First-principles data

Ba2In2O5 in Ima2, holes | r2SCAN+SOC | thermopower at 900 K for a doping level of 1e+18 cm⁻³: 623 uV/K | thermopower at 900 K for a doping level of 1e+19 cm⁻³: 425 uV/K | thermopower at 900 K for a doping level of 1e+20 cm⁻³: 227 uV/K | thermopower at 900 K for a doping level of 1e+21 cm⁻³: 58 uV/K
Sr2Sb2O5 in Pnma | r²SCAN | r.m.s. amplitude of vibration of strontium parallel to the a axis at 298 K: 0.110 angstrom | root-mean-square displacement of strontium atoms along b at 298 K: 0.085 angstrom | 298 K rms displacement ⟨u_c²⟩^(1/2) of strontium atoms: 0.087 angstrom | r.m.s. amplitude of vibration of antimony parallel to the a axis at 298 K: 0.095 angstrom | root-mean-square displacement of antimony atoms along b at 298 K: 0.091 angstrom | 298 K rms displacement ⟨u_c²⟩^(1/2) of antimony atoms: 0.087 angstrom
NaGe2N3 in Cmc2_1 | r²SCAN (remark: signs depend on the cell's orientation) | d31 (SHG): 4.92 pm/V | d33 (SHG): -4.91 pm/V | d32 (SHG): 2.21 pm/V
SnTe in Pnma, hole carriers | r2SCAN+SOC (remark: The undoped crystal's own electrons and holes change the coefficient by 10 μV/K or more up to 10¹⁸ per cm³ at 300 K, up to 10¹⁹ at 600 K and up to 10²⁰ at 900 K, and the second set's often at heavier doping and lower temperature too. Those values, of which some even have their sign reversed, hang on the gap, and on giving electrons and holes the same relaxation time. r2SCAN usually makes a gap too narrow. HSE06 gives these bands a gap of 0.37 eV) | thermopower at 300 K for a doping level of 1e+18 cm⁻³: 361 uV/K | thermopower at 300 K for a doping level of 1e+19 cm⁻³: 206 uV/K | thermopower at 300 K for a doping level of 1e+20 cm⁻³: 69 uV/K | thermopower at 300 K for a doping level of 1e+21 cm⁻³: 23 uV/K
FeCrTeO6 in P4_2nm, T = 600 K | r2SCAN+U | frequency at 50% cumulative lattice thermal conductivity: 87 cm^-1 | frequency at 90% cumulative lattice thermal conductivity: 209 cm^-1
BaMg2Si2 in I4/mmm | r²SCAN | temperature coefficient of resistivity at 300 K: 0.37 % per K | volume resistivity at 77 K: 8.9 uOhm cm | electrical resistivity ρ at 300 K of a 8 nm wire oriented along the most favourable of the three axes: 120 uOhm cm | current-weighted MFP at 300 K: 10 nm | τ_Drude (300 K): 20 fs | electronic thermal conductivity from the Wiedemann–Franz law at 300 K: 11 W m⁻¹ K⁻¹
Li3SbS3 in Pna2_1 | r²SCAN (remark: signs depend on the cell's orientation) | linear electro-optic coefficient r33: -1.97 pm/V | linear electro-optic coefficient r42: -0.65 pm/V | linear electro-optic coefficient r13: 0.43 pm/V | linear electro-optic coefficient r23: -0.41 pm/V | linear electro-optic coefficient r51: 0.31 pm/V
Hf2TiNi2Pd2As4 in Pm, hole carriers | HSE06+SOC | thermopower at 600 K for a doping level of 1e+18 cm⁻³: 1 uV/K | thermopower at 600 K for a doping level of 1e+19 cm⁻³: 2 uV/K | thermopower at 600 K for a doping level of 1e+20 cm⁻³: 14 uV/K | thermopower at 600 K for a doping level of 1e+21 cm⁻³: 43 uV/K
Ba2SrCaSb2O in Immm | HSE06+SOC | intrinsic S_aa(600 K): 101 uV/K | intrinsic S_aa(900 K): 65 uV/K | thermopower S (undoped, b direction, 600 K): -182 uV/K | thermopower S (undoped, b direction, 900 K): -154 uV/K | Seebeck tensor component S_cc at 600 K without doping: -532 uV/K | Seebeck tensor component S_cc at 900 K without doping: -422 uV/K
AuSO4 in P-1 | r2SCAN+rVV10 | vibrational free energy F_vib at T = 50 K: 87 meV/atom | vibrational free energy F_vib at T = 100 K: 84 meV/atom | vibrational free energy F_vib at T = 200 K: 72 meV/atom | vibrational free energy F_vib at T = 298 K: 53 meV/atom | vibrational free energy F_vib at T = 600 K: -35 meV/atom | vibrational free energy F_vib at T = 1000 K: -204 meV/atom
Heusler Ru2NbAl | r2SCAN+SOC (remark: The undoped crystal's own electrons and holes change the coefficient by 10 μV/K or more up to 10²⁰ per cm³ at 300 K, up to 10²⁰ at 600 K and up to 10²⁰ at 900 K, and the second set's often at heavier doping and lower temperature too. Those values hang on the overlap, and on giving electrons and holes the same relaxation time. HSE06 gives these bands a gap of 0.19 eV) | intrinsic thermopower at 300 K: 0 uV/K | intrinsic thermopower at 600 K: 7 uV/K | intrinsic thermopower at 900 K: 16 uV/K
ordered Mg0.25Zn0.75Te in I-42m | r2SCAN+rVV10 (remark: without LO-TO splitting) | highest Γ-point phonon frequency: 265 cm^-1